First-principles data

Crystal & Case & Functional & Remark & Initial-state O 1s core-level shift (CLS) from the mean O binding energy in the defect-free film [eV] \\
\hline
amorphous InGaZnO$_4$ cooled from the melt at 3 K/ps & O atom (neighbours Ga at 1.82 Å (which has 4 O), Zn at 2.03 Å (4 O), In at 2.10 Å (6 O)), defect-free, quenched sample 5 & r2SCAN meta-GGA & not checked against measurements; a learned potential made the glass & 0.00 \\